Calculated properties

Q: What does derived from AMSET without the carriers' screening of phonons (r2SCAN's bands fitted to HSE06's, with spin-orbit coupling), and from the phonons' Boltzmann equation (r2SCAN+rVV10) give for LiGe3SbTe5 in #160?
A: The dimensionless figure of merit at 600 K, optimised over electron concentration, with the phonon thermal conductivity scaled from 300 K is 0.413.

Q: What does DFT-r2SCAN give for TiPtGa in P63/mmc?
A: The volumetric mass density is 11.32 g/cc, the signed distance to the hull of all other phases (positive above) is 17 meV/atom, the atomisation energy per atom is 5.28 eV per atom and the DOS at the Fermi level is 0.43 per eV per atom.

Task: estimate the DFT-r2SCAN result for ilmenite-type MgGeO3.
Answer: r2SCAN-BTE phonon thermal conductivity at room temperature, maximised over all directions 18.24 W/mK and κL(isotopically pure)/κL(natural) − 1 (r2SCAN, 300 K) 2.71 %

Task: estimate the r2SCAN+rVV10 result for SrSb2O(BO3)2 in #176.
Answer: volumetric mass density 4.95 g/cc, signed distance to the hull of all other phases (positive above) 65 meV/atom and atomisation energy per atom 5.62 eV per atom

Task: estimate the r2SCAN, from the Fermi surface result for scandium nitride (Sc2N) in #166.
Answer: directionally averaged Drude plasma energy 3.54 eV

Task: estimate the DFT-r2SCAN result for Th2S3-type Ti2O3 in Pnma.
Answer: electronic contribution to the dielectric constant from r2SCAN 16.71
Experimentally, Ti2O3 (R-3c) has an electronic permittivity of 27.7 (along c, IR reflectance oscillator fit).

Q: What does r2SCAN+rVV10 give for the (103) surface plane of niobium iodide (NbI4) in #36 (remark: perhaps lowered by a distortion)?
A: The surface formation energy is 0.28 J/m2.

Task: estimate the a photodiode's simulation (drift-diffusion, with HSE06's gap and carriers and r2SCAN+rVV10's spectrum) result for InAs3Se6 in #11.
Answer: bandwidth (BW) as a photodiode 2.13 GHz, η × f_3dB 1.88 GHz, saturation photocurrent density 751.3 A/cm² and photodiode quantum efficiency (QE) at 980 nm 88 %